At the r2SCAN meta-GGA level, the 99Ru Mössbauer spectrum of La4MgRu (F-43m) shows an isomer shift against Ru metal (Ru) of 0.18 mm/s, a quadrupole coupling (Ru) of 0.51 mm/s, a field gradient Vzz (Ru) of 6.60 ×10²¹ V/m² and a field gradient's asymmetry (Ru) of 0.00.